DFT results

At the DFT (r2SCAN) level, SiGe (#53) shows a highest zone-center phonon frequency of the computed cell of 495.8 cm⁻¹. At the SevenNet-0 (machine-learned potential) level, chalcopyrite CuInTe2 shows a highest zone-center phonon frequency of the computed cell of 156.2 cm⁻¹. At the DFT-PBEsol level, BaMgSeS (#25) shows a highest zone-center phonon frequency of the computed cell of 318.1 cm⁻¹ and an alloy formation enthalpy from the Pmmn parent compounds BaMgS2 and BaMgSe2 of 15.57 meV per atom. At the DFT (r2SCAN) level, Ca3Zn2P4 (#12) shows a highest zone-center phonon frequency of the computed cell of 429.3 cm⁻¹. According to PET-OMat-S (machine-learned potential), BaMnSO (P21/m) (+2% biaxial strain in the (010) plane) has a highest zone-center phonon frequency of the computed cell of 590.1 cm⁻¹, a strain energy per atom of 6.557 meV per atom and a mean biaxial stress (tension positive) of 2.323 GPa. At the SevenNet-l3i5 (machine-learned potential) level, Si3Ge2C (Imm2) (remark: doubtful: it relaxed to a cell whose proportions differ from the given one's by over 8%) shows a highest zone-center phonon frequency of the computed cell of 654.4 cm⁻¹ and an alloy formation enthalpy from the Imm2 parent compounds Si5C and Ge5C of -110.9 meV per atom. At the r2SCAN+D3(BJ)-ATM level, La2YC3O9F3 (#38) shows a highest zone-center phonon frequency of the computed cell of 1480 cm⁻¹. According to PET-OMat-S+D3(BJ) (machine-learned potential), BaCaSe6 (#38) has a highest zone-center phonon frequency of the computed cell of 269.7 cm⁻¹. According to PET-OMat-S (machine-learned potential), TaW2Nb (#71) has a highest zone-center phonon frequency of the computed cell of 242.6 cm⁻¹. According to DFT (r2SCAN), BaSrLuAsO6 (#216) has a highest zone-center phonon frequency of the computed cell of 771.7 cm⁻¹. According to DFT-PBEsol, Ca2PoTe (#123) has a highest zone-center phonon frequency of the computed cell of 169.7 cm⁻¹ and an alloy formation enthalpy from the Fm-3m parent compounds CaPo and CaTe of 5.917 meV per atom. At the MACE-MPA-0 (machine-learned potential) level, YPd3Au2 (#65) shows a highest zone-center phonon frequency of the computed cell of 242.1 cm⁻¹.